We ran DFT (LDA) on N substituting for O (site 3 of 4) in ordered Ge0.75Si0.25O2 (P2/m, monoclinic) (doped with 3.12% nitrogen) and found that its total magnetization of the cell is 1 Bohr magnetons and its highest spin moment of any atom is 0.824 Bohr magnetons. When F substituting for O in LiCrO2 (C2/m) (1 in 16) is calculated with DFT-r2SCAN, the total magnetization of the cell is 1 Bohr magnetons and the highest spin moment of any atom is 2.645 Bohr magnetons. When S substituting for Sb in InAl3Sb2As2 (C2, monoclinic) (1/8 substitution) is calculated with HSE06+D4 (remark: doubtful), the total magnetization of the cell is 0.500 Bohr magnetons and the highest spin moment of any atom is 0.054 Bohr magnetons. When Hg substituting for Ga in ordered In0.5Ga0.5Se (P63mc, hexagonal) (1-in-8 doping, with -1.5% equibiaxial strain parallel to (0001)) is calculated with optB88-vdW (remark: doubtful: the moment doesn't fit the electron count, so bands are partly filled on this k-mesh), the total magnetization of the cell is 0.538 Bohr magnetons and the highest spin moment of any atom is 0.028 Bohr magnetons.